## CdMgSe4Zn2 [I-42m, tetragonal], S_i center
r²SCAN+rVV10 results
binding energy of one added S atom: -1.07 eV
volume that one added S atom takes up: 18.8 Å³
change of the cell's net moment with one S atom added: 0.00 μB

## PdAs2O6 (palladium metaarsenate) [P-31m, trigonal], S_i center
r²SCAN results
remark: for that concentration alone
binding energy of one added S atom: -4.16 eV

## ordered W0.875Mo0.125 [R-3m, rhombohedral], S_i center
r²SCAN results
binding energy of one added S atom: -5.28 eV
volume that one added S atom takes up: 18.5 Å³
change of the cell's net moment with one S atom added: 0.00 μB

## GeNbSb [P4/nmm, tetragonal], S_i center
r²SCAN results
binding energy of one added S atom: -3.86 eV
volume that one added S atom takes up: 30.7 Å³
change of the cell's net moment with one S atom added: 0.00 μB